Relaxed structures from a DFT study of the aqueous cleavage of the Zn-O bond of Zn(OH)(H2O)2-OZn(OH)(H2O)2 (a cluster model of an oxide of In, Ga, Zn or Sn, such as IGZO or ITO) by acetic acid; 3 further explicit waters

They can include metastable forms and fragments. Learned potentials proposed many of the starting structures.

An intermediate (2 C, 20 H, 12 O and 2 Zn atoms, singlet), relaxed in B3LYP-D4 in a continuum of water:
36
pbc="F F F"
O 0.076 2.125 -2.281
Zn 1.609 1.468 -1.247
O 3.377 2.206 -1.311
O -0.547 -0.321 2.744
O 0.76 1.202 0.539
Zn -1 0.146 0.628
O -2.058 1.936 1.136
O -1.633 0.385 -1.424
O -2.788 -1.02 0.956
O -1.347 -3.21 0.709
C -0.278 -2.833 0.17
C 0.732 -3.848 -0.314
O 0.02 -1.6 -0.01
O 2.162 -0.221 2.291
O 1.777 -0.591 -1.681
O -1.344 3.726 -0.725
H 0.236 2.321 -3.215
H 1.759 0.328 1.559
H 3.452 2.841 -2.037
H -0.907 -1.184 2.999
H 0.436 -0.422 2.774
H -1.826 2.642 0.466
H -1.007 1.038 -1.883
H -1.519 -0.457 -1.889
H -2.369 -1.932 0.938
H -3.15 -0.911 1.849
H -3.02 1.829 1.08
H 0.429 -4.871 -0.062
H 1.716 -3.627 0.127
H 0.838 -3.754 -1.407
H 0.636 2.059 0.971
H 2.466 -1.033 1.858
H 1.179 -1.087 -1.047
H 2.671 -0.937 -1.539
H -0.763 4.412 -0.364
H -0.773 3.196 -1.359

An intermediate (2 C, 20 H, 12 O and 2 Zn atoms, singlet), relaxed in B3LYP-D4 in a continuum of water:
36
pbc="F F F"
O 1.389 1.86 -1.586
Zn 1.388 0.097 -2.399
O 2.77 -0.91 -3.217
O -0.321 -0.096 -3.555
O 0.498 -0.905 -0.736
Zn -1.355 -0.002 -0.226
O -2.15 -0.702 -1.85
O -0.821 1.924 -0.254
O 0.235 2.404 2.176
O -0.468 -0.214 2.892
C -1.608 -0.658 2.624
C -2.477 -1.243 3.712
O -2.123 -0.656 1.446
O 2.571 1.84 0.777
O 1.845 -0.718 1.439
O -0.779 -3.028 -1.725
H 1.61 2.573 -2.202
H 0.007 1.506 2.501
H 3.626 -0.699 -2.817
H -1.135 -0.291 -2.967
H -0.532 0.705 -4.058
H -3.087 -0.511 -1.992
H -0.521 2.2 0.656
H 2.216 1.902 -0.161
H 1.055 -0.551 2.003
H 1.144 2.304 1.813
H 0.248 -1.831 -1.011
H -1.977 -1.207 4.687
H -2.723 -2.286 3.458
H -3.427 -0.687 3.758
H 3.453 2.24 0.772
H 1.098 -0.934 0.093
H -1.443 -2.311 -1.902
H 2.229 0.179 1.28
H 0.018 2.003 -0.829
H -0.456 -3.297 -2.599

An intermediate (2 C, 20 H, 12 O and 2 Zn atoms, singlet), relaxed in B3LYP-D4 in a continuum of water:
36
pbc="F F F"
O -2.717 1.811 0.63
Zn 1.673 -0.561 -2.093
O 3.334 -1.503 -2.105
O -1.651 0.411 -1.796
O 0.872 -0.652 -0.165
Zn -0.899 0.643 0.197
O 0.135 -0.715 -3.261
O 0.244 2.244 -0.248
O -0.411 0.79 2.349
O -0.536 -2.696 0.431
C -1.681 -2.268 0.751
C -2.758 -3.259 1.135
O -2.004 -1.037 0.756
O 1.742 2.394 1.857
O 2.841 -0.062 1.525
O 1.967 1.479 -1.936
H -2.671 2.714 0.276
H 0.385 1.364 2.435
H 3.429 -2.024 -2.915
H -0.072 -1.64 -3.459
H -2.443 -0.147 -1.782
H -0.984 -0.073 -2.41
H -0.282 3.011 -0.515
H 1.198 2.499 1.007
H 2.618 0.888 1.686
H -0.156 -0.069 2.719
H 0.421 -1.538 0.069
H -3.508 -3.291 0.328
H -3.272 -2.924 2.048
H -2.347 -4.266 1.281
H 2.01 3.277 2.15
H 1.599 -0.484 0.502
H 1.247 1.861 -1.289
H 3.678 -0.05 1.036
H -2.859 1.925 1.583
H 1.859 1.946 -2.778

The reactants' complex (2 C, 20 H, 12 O and 2 Zn atoms, singlet), relaxed in B3LYP-D4 in a continuum of water:
36
pbc="F F F"
O -0.934 0.867 -2.273
Zn 0.832 0.31 -1.614
O 2.513 3.1 -0.069
O 1.012 -1.709 -2.14
O 0.585 0.092 0.353
Zn -1.268 0.454 0.958
O -0.958 1.822 2.553
O -2.241 -0.665 -0.55
O -1.881 -0.959 2.341
O -0.848 -3.246 1.638
C -0.328 -3.418 0.501
C 0.903 -4.293 0.385
O -0.763 -2.867 -0.562
O 2.448 1.299 -1.984
O 0.132 3.732 1
O -1.81 2.151 -0.183
H -0.991 1.066 -3.217
H 2.419 1.72 -2.855
H 2.505 2.418 -0.818
H 0.349 -2.242 -1.607
H 0.819 -1.895 -3.073
H 1.026 3.509 0.616
H -1.914 -0.223 -1.381
H -1.782 -1.553 -0.534
H -2.845 -1.021 2.424
H -1.566 -1.871 2.037
H -0.468 2.597 2.174
H 0.976 -4.997 1.224
H 1.787 -3.634 0.409
H 0.915 -4.833 -0.572
H 1.219 0.644 0.832
H 3.147 2.76 0.58
H 0.139 4.685 1.172
H -0.409 1.469 3.269
H -1.195 2.875 0.073
H -1.525 1.855 -1.102
